crystal & case & theory & remark & result \\
\hline
the reaction Cu(P(CH3)3)(acac)* → Cu(P(CH3)3)* + acac* on Al-terminated θ-CuAl2(001) precovered with 8.2 O per nm² & 1.83 nm² cell, acac: acetylacetonate & harmonic transition-state theory on rev-vdW-DF2 & this method missed its lab check on clean surfaces' barriers; the surface itself rearranges; the layer rearranges into a lower form than its reference; it may split as it lands; the layer has a lower arrangement that the search missed; the saddle has no imaginary mode on a rigid slab; counts from the reactant's rearranged layer; the search may have missed a lower arrangement of the layer; the saddle is mainly another motion than the bond's breaking & log10 of the forward rate constant in s⁻¹ (200 °C) 11.4; log10 of the forward rate constant in s⁻¹ (300 °C) 11.6; log10 of the forward rate constant in s⁻¹ (400 °C) 11.7 \\
elementary step SiH₃CH₃* → SiH₂CH₃* + H* on the Si termination of NbSi₂(10-12) at 5.2 nm⁻² I precoverage & supercell area of 1.53 nm² & harmonic transition-state theory on r2SCAN+rVV10//rev-vdW-DF2 & the same calculation in rev-vdW-DF2 missed its lab check on clean surfaces' barriers; the surface itself rearranges; an adsorbed state may be short-lived; the layer rearranges into a higher form than its reference, and a lower one may exist & log10 of the forward rate constant in s⁻¹ (200 °C) 11.4; log10 of the forward rate constant in s⁻¹ (300 °C) 11.3; log10 of the forward rate constant in s⁻¹ (400 °C) 11.2 \\
reaction Ru(dmbd)(CO)3* → Ru(dmbd)(CO)2* + CO* on Al-terminated RuAl(100) precovered with 16.1 H per nm² & 1.61 nm² cell, dmbd: 2,3-dimethylbutadiene & harmonic transition-state theory on r2SCAN+rVV10//rev-vdW-DF2 & the same calculation in rev-vdW-DF2 missed its lab check on clean surfaces' barriers; the barrier may be too high, as the path starts above the reactants' lowest state; the saddle has no imaginary mode on a rigid slab; may be too fast, as any rise to the separated fragments isn't counted & log10 of the forward rate constant in s⁻¹ (200 °C) 2.9; log10 of the forward rate constant in s⁻¹ (300 °C) 4.6; log10 of the forward rate constant in s⁻¹ (400 °C) 5.8; log10 of the reaction probability per collision from the gas (300 °C, if the layer doesn't block it) 0.0 \\
reaction Co(iPr-amd)2* → Co(iPr-amd)* + iPr-amd* on Si-terminated CoSi2(111) & iPr-amd: N,N'-diisopropylacetamidinate & harmonic transition-state theory on r2SCAN+rVV10//rev-vdW-DF2 & the same calculation in rev-vdW-DF2 missed its lab check on barriers; may be bound too weakly, as this method favours another spin & log10 of the forward rate constant in s⁻¹ (200 °C) 7.7; log10 of the forward rate constant in s⁻¹ (300 °C) 8.5; log10 of the forward rate constant in s⁻¹ (400 °C) 9.1; log10 of the backward rate constant in s⁻¹ (300 °C, per site at unit coverages) -12.1 \\
Si₃H₈* splitting into SiH₃SiH₂* and SiH₃* on the (111) facet of C54-TiSi₂, Si-terminated, with 5.9 I per nm² preadsorbed & supercell area of 1.36 nm² & harmonic transition-state theory on rev-vdW-DF2 & this method missed its lab check on clean surfaces' barriers; it may split as it lands; the layer has a lower arrangement that the search missed; the layer rearranges into a higher form than its reference, and a lower one may exist & log10 of the forward rate constant in s⁻¹ (200 °C) -2.3; log10 of the forward rate constant in s⁻¹ (300 °C) -0.2; log10 of the forward rate constant in s⁻¹ (400 °C) 1.4 \\
the reaction Ni(CH2CHCH2)(Cp)* → Ni(Cp)* + CH2CHCH2* on Al-terminated Ni2Al3(10-11) & - & harmonic transition-state theory on optB88-vdW//rev-vdW-DF2 & the same calculation in rev-vdW-DF2 missed its lab check on barriers & log10 of the forward rate constant in s⁻¹ (200 °C) 9.6; log10 of the forward rate constant in s⁻¹ (300 °C) 10.2; log10 of the forward rate constant in s⁻¹ (400 °C) 10.6; log10 of the backward rate constant in s⁻¹ (300 °C, per site at unit coverages) -20.3; log10 of the reaction probability per collision from the gas (300 °C) 0.0 \\
reaction Ir(C2H4)2(acac)* + O* → Ir(C2H4)2* + CH3C(O)2CHC(CH3)O* on Ir(111) precovered with 7.4 O per nm² & 1.61 nm² cell, acac: acetylacetonate & harmonic transition-state theory on RPBE//rev-vdW-DF2 & only an estimate, as no saddle converged; may be too fast, as any rise to the separated fragments isn't counted & log10 of the forward rate constant in s⁻¹ (200 °C, per site at unit coverages) -6.6; log10 of the forward rate constant in s⁻¹ (300 °C, per site at unit coverages) -2.8; log10 of the forward rate constant in s⁻¹ (400 °C, per site at unit coverages) -0.1 \\
WOF₄* → WF₄* + O* on the Si-terminated tetragonal WSi₂(112) surface with 4.8 CH₃/nm² preadsorbed & supercell area of 1.24 nm² & harmonic transition-state theory on RPBE//rev-vdW-DF2 & the surface itself rearranges; the layer rearranges into a higher form than its reference, and a lower one may exist; a lower path may have been missed; DFT didn't follow the whole path; may be too fast, as any rise to the separated fragments isn't counted & log10 of the forward rate constant in s⁻¹ (200 °C) -16.0; log10 of the forward rate constant in s⁻¹ (300 °C) -11.2; log10 of the forward rate constant in s⁻¹ (400 °C) -7.9; log10 of the reaction probability per collision from the gas (300 °C, if the layer doesn't block it) -27.9 \\